DFT results

compound  space group  functional  energy of formation [eV/atom]
BaTa2O6  C2/m  r2SCAN meta-GGA  -3.2
Na2AgPO4  I-4  r2SCAN meta-GGA  -2.0